{"compound": "near-interface Si dangling bond with three N back-bonds at Si3N4 on both polar faces of GaN", "system": "5.1 Å into the amorphous Si3N4 from interface 2, the N face, (000-1), of GaN against Si3N4, total charge 0, reaction: Si-H + H′2 → Si-H′ + HH′", "method": "DFT-r2SCAN", "remark": "one path at one site in one model; a route with other bond changes is lower; not checked against measurements", "transition state (TS) energy with the non-interacting neutral passivated defect and H2 gas molecule as the reference [eV]": 3.15}